DFT results

Co2AlSiGe2 in P-4m2 | RPA@r²SCAN | energy of mixing from CoSiGe and CoAlGe in the P4/nmm structure: -7.524 meV/atom